When the gas-phase oxidative addition NbHCp2 + HCl → NbH2Cp2Cl is calculated with ωB97X-D3(BJ) (remark: the path may end in a higher isomer of the product), the separation in the product of the chlorine and hydrogen atoms whose bond was cleaved is 3.77 Å, the Mayer's bond order for the ruptured chlorine-hydrogen bond in the reaction product is 0.00, the Nb–Cl internuclear separation for the product's new bond is 2.50 Å, the Nb–Cl Mayer bond order in the product (new bond) is 0.84, the Nb–H internuclear separation for the product's new bond is 1.69 Å and the Nb–H Mayer bond order in the product (new bond) is 0.81.